Simulation summary

* Si(100)-(2×1), with one Cl on each dimer atom versus methylated amorphous SiO2 (a model of SiOCH), with 2.8 Si-CH3 and 1.4 OH per nm², initial uptake of tricarbonyl(2,3-dimethylbutadiene)ruthenium with no inhibitor, partial pressure of the precursor: 10 Pa: transition-state theory on r2SCAN+rVV10 (no better than guessing on published processes) (remark: this method missed its lab check on sticking probabilities; first steps on ideal surfaces, not a film's selectivity; one patch of a glass that a learned potential made; the limits are for a further step that takes 1 s or no time; the slab may have a lower form; this approach missed its lab check on selectivity; uptake on Cl-terminated Si may be too low; uptake on SiOCH may be too low) lower limit of log10 of the uptake rate on Cl-terminated Si over that on SiOCH (250 °C) -5.2, lower limit of log10 of the uptake rate on Cl-terminated Si over that on SiOCH (350 °C) -3.9, upper limit of log10 of the uptake rate on Cl-terminated Si over that on SiOCH (250 °C) -3.6, upper limit of log10 of the uptake rate on Cl-terminated Si over that on SiOCH (350 °C) -1.3